Within PBE0-D3(BJ), gaseous VFCl3 is found to have a V-F bond length (central atom to ligand) of 1.708 Å, a V-Cl bond length (central atom to ligand) of 2.127 Å, an intrinsic atomic orbital charge on the central V of 1.33 e and a QTAIM charge on the central V of 2.01 e.